Calculated properties

compound  space group  theory  result
BiSc4Te2Se  P2/m  r2SCAN meta-GGA  closest Sc–Se contact distance 2.73 Å; closest Bi–Sc contact distance 2.91 Å; closest Sc–Te contact distance 2.92 Å
monoclinic Au2 Ir1 La6  P2$_{1}$/c, #14  r2SCAN meta-GGA  closest La–Ir contact distance 2.80 Å; closest La–Au contact distance 3.08 Å
ScZrZn  Cmcm  r2SCAN meta-GGA  shortest Zn–Zn bond length 2.61 Å; closest Sc–Zn contact distance 2.92 Å; closest Zr–Zn contact distance 2.93 Å
orthorhombic Ir1 Ni1 Si2  Pmm2, #25  r2SCAN meta-GGA  closest Ni–Si contact distance 2.29 Å; closest Ir–Si contact distance 2.45 Å
orthorhombic Er3 Ga9 Pt2  Immm, #71  r2SCAN meta-GGA  shortest Ga–Ga bond length 2.47 Å; closest Pt–Ga contact distance 2.53 Å; closest Er–Ga contact distance 2.99 Å
tetragonal Fe8 Ir1  I4/mmm, #139  r2SCAN meta-GGA  shortest Fe–Fe bond length 2.44 Å; closest Fe–Ir contact distance 2.55 Å
FrTlMnCl4  P21/m  r2SCAN+U+rVV10  closest Mn–Cl contact distance 2.33 Å; closest Tl–Cl contact distance 3.12 Å; closest Fr–Cl contact distance 3.45 Å
trigonal Al3 La9 N2  P$\bar{3}$m1, #164  r2SCAN meta-GGA  closest La–N contact distance 2.44 Å; closest La–Al contact distance 3.58 Å